PBE predicts that LuAuGe in P6₃mc, hexagonal (+1% uniaxial deformation along [0001]) has a mean transverse strain of -0.204 %.